Simulation summary

At the HSE06 on r²SCAN geometries level, an O atom (bonded to 1 Ga and 2 Zn; to 1 In, 1 Ga and 1 Zn without the defect; 2.59 Å from the defect) at an O vacancy (charge +2; the missing O was bonded to 1 In and 3 Zn; nearest metals Zn at 2.0 Å, Zn at 2.0 Å, In at 2.4 Å, Zn at 2.5 Å and Zn at 2.9 Å) in amorphous oxide with a metal composition of In:Ga:Zn = 1:3:6 (remark: such values missed their lab check; a learned potential made the glass) shows a nuclear quadrupole coupling constant C_Q of ¹⁷O of 4.05 MHz.
According to r²SCAN ΔSCF on r²SCAN+rVV10 geometries, a C atom (in CH3; bonded to 3 H, and to Cu of the surface) of reacted Hf(MeCp)2Me(OMe) (split into C13H17HfO (on O) and CH3 (on Cu)) on clean Cu<sub>2</sub>O(111) surface (adsorption density 0.81 nm⁻²) (remark: its lab check passed, but had no case like this; another termination may be more stable; the surface is metastable, as it has a lower form; includes a rearrangement of the slab; other products may be lower) has a BE(C 1s) relative to E<sub>vac</sub> of the surface prior to adsorption (single-line experimental calibration) of 287.95 eV.